HSE06 ΔSCF on r2SCAN geometries run on InGaZnO4 in P2/m, no. 10, In interstitial, Ga and Zn ordered in rows, charge +3, on the In site with 6 O at 2.17 to 2.23 Å, atom: Zn with 4 O at 1.92 to 2.03 Å, 1 Zn at 2.36 Å and 1 In at 2.90 Å, part of the defect (remark: such values missed their lab check, which had only other elements) finished: Zn 2p XPS chemical shift relative to the defect-free host = 1.62 eV
transition-state theory on ωB97M-V//r2SCAN+rVV10 run on amorphous SiO2 surface with an OH density of 4.1 nm⁻², tetrakis(dimethylamido)hafnium adsorbed on a full inhibitor layer of trimethoxy(phenyl)silane (bound by SiPh(OMe)3 + H* → SiC8H11O2* + CH4O; 2.1 per nm²), less one molecule per cell,, 1.45 nm² periodic slab model (remark: not checked against measurements; one patch of a glass that a learned potential made; the reference layer relaxed to a lower form; the slab has a lower form; with estimated vibrations) finished: Arrhenius Ea for molecular desorption at 250 °C = 1.00 eV, log10[k_des,mol (s⁻¹)] at 150 °C = 7.1, log10[k_des,mol (s⁻¹)] at 250 °C = 9.4, log10[k_des,mol (s⁻¹)] at 350 °C = 11.0